Computed values

| Formula | Space group | Method | Shear modulus of elasticity [GPa] | Tensile modulus [GPa] | Poisson's ratio σ | Theoretical density [g/cm^3] | Inverse volume compressibility [GPa] | Universal anisotropic index |
|---|---|---|---|---|---|---|---|---|
| Ba$_{2}$In$_{3}$Bi$_{2}$ | C2/m | r2SCAN+rVV10 | 11.0 | 29.4 | 0.34 | 7.03 | 30.1 | 6.6 |
| Zr$_{3}$Ni$_{12}$In | P4/mmm | r²SCAN | 86.0 | 223 | 0.30 | 8.90 | 184 | 0.37 |
| Ca4SiN4 | P-1 | r²SCAN | 44.5 | 116 | 0.31 | 3.12 | 99.1 | 2.8 |
| Ti$_{4}$Nb$_{2}$Mo | P-1 | r²SCAN | 40.4 | 111 | 0.37 | 6.57 | 140 | 0.80 |
| ZnGaAl14 | Amm2 | r²SCAN | 35.2 | 93.3 | 0.33 | 3.34 | 88.8 | 0.07 |
| Ca$_{4}$Ta$_{2}$O$_{9}$ | P2$_{1}$/c | r²SCAN | 76.9 | 195 | 0.27 | 5.79 | 141 | 0.03 |
| Dy$_{2}$Al | Pnma | r²SCAN | 31.5 | 80.0 | 0.27 | 7.47 | 57.4 | 0.41 |
| Zr$_{3}$TaRu$_{4}$ | R-3m | r²SCAN | 82.8 | 219 | 0.32 | 10.6 | 209 | 0.16 |